Simulation summary

RhSb2Ti6 (P-62m, No. 189) by DFT-r2SCAN → cell volume per atom 17.9 Å^3/atom
CrMn3Na4S8 (C2/m, No. 12) by DFT-r2SCAN → cell volume per atom 18.2 Å^3/atom